Simulation summary

At the HSE06 on r²SCAN+rVV10 geometries level, a 6-layer stack of BN in Ab Ca Ab Ca Ab Bc stacking (sites lettered from the bottom, anions in capitals) (remark: not checked against measurements) shows a V_2 − V_1 (mean electrostatic potential at each layer's atoms, layers numbered from the bottom) of -86.8 mV, a V_3 − V_2 (mean electrostatic potential at each layer's atoms, layers numbered from the bottom) of 111.9 mV, a V_4 − V_3 (mean electrostatic potential at each layer's atoms, layers numbered from the bottom) of -111.1 mV, a V_5 − V_4 (mean electrostatic potential at each layer's atoms, layers numbered from the bottom) of 112.8 mV and a V_6 − V_5 (mean electrostatic potential at each layer's atoms, layers numbered from the bottom) of 91.1 mV.

At the harmonic transition-state theory on r²SCAN+rVV10//rev-vdW-DF2 level, the reaction Ni(CH2CHCH2)(Cp)* → Ni(cyclo[CCHCHCHCH])(CH2CHCH2)* + H* on Al-terminated NiAl(100) (remark: the same calculation in rev-vdW-DF2 missed its lab check on barriers) shows a log10 of the forward rate coefficient in s⁻¹ at 200 °C of -0.8, a log10 of the forward rate coefficient in s⁻¹ at 300 °C of 1.7, a log10 of the forward rate coefficient in s⁻¹ at 400 °C of 3.4 and a log10 of the probability of reaction per surface impingement from the gas at 300 °C of 0.0.

According to ωB97M-V//r²SCAN+rVV10, SiH₂I₂ on GaN(0001) terminated by a 3:1 mix of NH₂ and NH₃ on the top Ga atoms (coverage 0.95 per nm², intact) (remark: not checked against measurements; the slab has an unscreened polarization field) has an adsorption energy, negative when adsorption is favourable of -0.52 eV.

At the DFT-r2SCAN level, a N atom occupying an O lattice site next to a Ti atom occupying a Ga lattice site in beta-Ga₂O₃ (C2/m) (charge 0, on the O site with 3 Ga at 1.84 to 1.94 Å and the Ga site with 6 O at 1.94 to 2.07 Å) (remark: such values missed their lab check) shows a ΔE_B(O 1s) relative to the perfect crystal (initial state, mean of 2 atoms 2.3 Å from the defect centre) of 0.27 eV, a ΔE_B(O 1s) relative to the perfect crystal (initial state, mean of 2 atoms 2.4 Å from the defect centre) of 0.03 eV, an initial-state O 1s ΔBE referenced to the defect-free host (1 atom, distance to defect center 3.0 Å, algebraic minimum over 2 nonequivalent sites at that distance) of 0.00 eV, an initial-state O 1s core-level binding energy shift relative to the pristine crystal for an atom 3.0 Å from the defect center (higher value of 2 inequivalent site types at that distance) of 0.09 eV, an initial-state ΔBE(O 1s) vs. defect-free crystal (single atom at r = 3.1 Å from defect center) of -0.24 eV and an initial-state ΔBE(O 1s) vs. defect-free crystal (single atom at r = 3.2 Å from defect center) of -0.03 eV.

According to HSE06 on r²SCAN geometries, an O atom (bonded to 3 Ga; 2.35 Å from the defect) at interstitial H (charge -1; as H on metal; nearest metals Zn at 1.7 Å, Ga at 1.7 Å, Ga at 2.6 Å, Ga at 2.6 Å and Ga at 3.3 Å) in amorphous GaZnO_x (Ga/Zn = 5/1) (remark: such values missed their lab check; a learned potential made the glass; usually not the lowest form at this charge) has a C_Q(¹⁷O) of 5.58 MHz.

According to DFT-r2SCAN, a freestanding 1.28 nm (100) film of NiSi (Pnma) (20 atomic layers, both faces Si-terminated and cut 0.87 Å above the next Ni layer, with 5.4 Cl atoms/nm² adsorbed in an ordered layer on the top face, 300 K, current along [010], by projection on atomic spheres) has a ballistic conductance projected onto layer 12 from the top (Si), normalised to the total of 1.5 %, a ballistic conductance projected onto layer 13 from the top (Si), normalised to the total of 1.5 %, a ballistic conductance projected onto layer 14 from the top (Ni), normalised to the total of 6.9 %, a ballistic conductance projected onto layer 15 from the top (Ni), normalised to the total of 7.2 %, a ballistic conductance projected onto layer 16 from the top (Si), normalised to the total of 2.1 % and a ballistic conductance projected onto layer 17 from the top (Si), normalised to the total of 1.7 %.

According to r²SCAN-D4/SMD//B3LYP-D4, Si–C bond scission by water in the low-k SiOCH cluster model SiF₃–CH₃ under aqueous conditions (6 further explicit waters, in pure water, associative path) (remark: this method missed its lab check; in ωB97M-V/SMD it lies below a neighboring minimum, so is no barrier from that side) has a ΔG‡ of TS2 (2 H transfers) measured from the separated reactants at 25 °C of 18.9 kJ mol⁻¹.

According to PBEsol ΔSCF on r²SCAN+rVV10 geometries, a surface Hf atom (bonded to 5 F and O, and to N of the adsorbate; 0.7 Å below the adsorbate-free surface's top heavy atom) beside intact adsorbed ZrCp(NMe2)3 on fluorinated (-111) face of monoclinic-phase HfO₂ carrying 18.3 fluorine atoms per square nanometer (coverage 0.76 per nm²) (remark: its lab check passed, but had no case like this; the surface is metastable, as it has a lower form; partly dissociated, with a bond stretched by over 18%; its calibration, in a metal, may not carry over; a bond of the surface opens; less sure, as electrons probably drifted into a level that the hole pulls down; less sure for a transition metal in a compound) has a binding energy E_b of the hafnium 4f7/2 level with respect to the vacuum level of the surface without adsorbates (calibrated to one measured line) of 24.77 eV.